Calculated properties

Formula & Symmetry & System & Method & Remark & Result \\
\hline
a-SiO$_2$ with a surface OH coverage of 4.1 per nm² & - & reaction [CHO2]* + HfCl4 → Cl* + [CHO2]HfCl3 at a full inhibitor layer of HCOOH (bound by HCOOH + OH* → CHO2* + H2O; 4.1 per nm²), less one molecule per cell,, surface cell area 1.45 nm², p = 10 Pa & transition-state theory on optB88-vdW//r2SCAN+rVV10 & not checked against measurements; an unconfirmed saddle; one patch of a glass that a learned potential made; the slab has a lower form; with estimated vibrations & base-10 logarithm of the per-site net rate in s⁻¹ at 150 °C, assuming no competing reactions 2.3; base-10 logarithm of the per-site net rate in s⁻¹ at 250 °C, assuming no competing reactions 2.5; base-10 logarithm of the per-site net rate in s⁻¹ at 350 °C, assuming no competing reactions 2.2 \\
one Pt atom on free-standing graphene with a divacancy whose 4 rim atoms are alternately substituted by N and O & - & - & rev-vdW-DF2 on r2SCAN+rVV10 geometries & the same calculation in r2SCAN+rVV10 missed its lab check & binding strength at the deepest site, measured from the isolated atom (positive if bound) 3.06 eV; E$_{TS}$ − E$_{free}$ atom for penetration through the sheet -2.16 eV; energy of the lowest-energy site referenced to the adatom on the pristine sheet -1.20 eV; energy relative to an adatom on the pristine sheet at the transition state for passing through -0.30 eV \\
4H-SiC & P6$_3$mc & oxygen-on-carbon substitution, 4H, q = 0, Cs symmetry & HSE06 at r2SCAN's lattice & - & mean separation of the defect's oxygen atom from 2 neighbouring silicon atoms 1.673 angstrom \\
Lu-substituted wurtzite AlN (33.3% cation-site substitution) & - & (0001) film, -1% biaxial strain, Al$_{32}$Lu$_{16}$N$_{48}$ SQS cell, homogeneous polarization switching via the h-BN-like structure & DFT (r2SCAN) & not checked against measurements & switching barrier E$_b$ 389.3 meV per formula unit; energy of the switched state referenced to the as-built state, dopants staying on the same sites 2.3 meV per formula unit; P$_{sp}$ (half the switching charge along c) 115.1 μC/cm2 \\
amorphous InGaZnO$_4$ with a low mass density of 4.75 g cm⁻³ & - & O atom (bonded to 2 Ga and 1 Zn at 1.80 to 2.12 Å), non-defective cell, melt-quench realization 6 & LAK on r2SCAN geometries & such values missed their lab check; a learned potential made the glass; the sign means little, as η is near 1 & ¹⁷O QCC (C_Q) 4.95 MHz \\
two-atom system of uncharged Ne and S in free space & - & Φ = V/V$_C$, with V$_C$ the bare-nucleus Coulomb repulsion, lowest electronic state found & scalar-relativistic r2SCAN & not checked against measurements & φ(r = 0.35 Å) 0.160; φ(r = 0.4 Å) 0.133; φ(r = 0.45 Å) 0.114; φ(r = 0.5 Å) 0.0983; φ(r = 0.6 Å) 0.0688; φ(r = 0.7 Å) 0.0456 \\
dissociation of adsorbed SiH$_2$Cl$_2$ into SiH$_2$Cl* and Cl* on Si-terminated TaSi$_2$(10$\bar{1}$2) & - & - & optB88-vdW//rev-vdW-DF2 & not checked against measurements & reaction energy for separately adsorbed reactants and products -0.57 eV \\
NiMgGe & Pnma & r2SCAN-optimized geometry with lattice parameters b < a < c & DFT-PBEsol & - & specific Sharvin conductance, (001) plane 0.493 ×10¹⁵ S/m²; specific Sharvin conductance, (100) plane 0.415 ×10¹⁵ S/m²; specific Sharvin conductance, (010) plane 0.651 ×10¹⁵ S/m²; specific Sharvin conductance, (110) plane 0.598 ×10¹⁵ S/m²; specific Sharvin conductance, (101) plane 0.477 ×10¹⁵ S/m²; specific Sharvin conductance, (011) plane 0.633 ×10¹⁵ S/m² \\
Ruddlesden-Popper phase Sr$_3$Ti$_2$O$_7$ & - & (001) film clamped to the lattice of LaNiO3, space group Ccce & HSE06 on r2SCAN+rVV10 geometries & not checked against measurements & theoretical band-gap energy 3.7 eV \\
freestanding AlN thin film with (0001) orientation and 6 cation layers derived from the wurtzite structure (P63mc) & - & (2×2) surface cell, OH⁻ on the positive face and H⁺ on the negative face, 4 of each added per 33 Å² & r2SCAN on r2SCAN+rVV10 geometries & not checked against measurements; unsure, as the film's gap is nearly or fully closed in r2SCAN+rVV10; sensitive to the arrangement of H & vacuum level on the side the polarization points toward minus that on the opposite side 2.18 eV \\
CH$_2$CNCH$_2$ on Ni/Si-terminated NiSi(111) & - & - & rev-vdW-DF2 & the surface itself rearranges & d$_{min}$(C–Si), adsorbate C to surface Si 1.96 angstrom; d$_{min}$(C–Ni), adsorbate C to surface Ni 1.95 angstrom; d$_{min}$(N–Si), adsorbate N to surface Si 1.83 angstrom; r$_{max}$(C–H), adsorbate-internal bonds 1.10 angstrom; intra-adsorbate C–C bond length 1.46 angstrom; r$_{max}$(C–N), adsorbate-internal bonds 1.47 angstrom \\
Al$_3$YN$_4$ & Cm & carbon-on-nitrogen substitution, ordered alloy, substitution at a 2a site surrounded by 2 aluminum and 2 yttrium atoms on average 1.99 Å away, grown to best favour this substitution, with carbon and nitrogen chemical potentials of 0 and -2.67 eV referenced to the pure elements & r2SCAN with HSE06 band edges & the host itself is unstable; the chemical potentials are unsure; an unsure finite-size correction; not checked against measurements & charge-state +3 formation energy (E$_F$ at the VB maximum) -2.62 eV \\